Computed values

GaAlN2 (No. 156) / PBE / E_f -0.90 eV atom⁻¹
AgHgF7 (No. 15) / PBE / magnetic moment 0.00 μB/atom
alpha-NaAlO2 / r2SCAN / cell volume per atom 9.3 Å^3/atom
PtBe2Al (I4/mmm) / r2SCAN / theoretical band gap Eg 0.00 eV
V3ReOs4Si (No. 148) / r2SCAN / D_calc 15.46 g/cm3 / energy relative to the most stable decomposition products 30 meV/atom / E_coh per atom 6.86 eV atom⁻¹ / density of states at the Fermi level 0.59 per eV per atom
GaSbO4 (P21/c) / HSE06 / theoretical Eg^dir 3.10 eV
YRh3Tl2 (No. 12) / r2SCAN / energy relative to the most stable decomposition products 19 meV/atom
Li3BiO4 (No. 139) / HSE06 / theoretical band gap Eg 2.55 eV